First-principles data

Mg4PtCu [I422] | r²SCAN | bulk modulus 73 GPa
Ba3Ti4O9 [C2] | r2SCAN+U | bulk modulus 132 GPa
LuAlO3 [Pnma], (120) surface | r²SCAN | surface energy σ 1.91 J/m²
FeZrSbO6 [P42nm] | r2SCAN+U | max. atomic moment 4.06 μ_B | magnetization 0.00 T | energy by which FM order is favored over the best competing order -9 meV per magnetic atom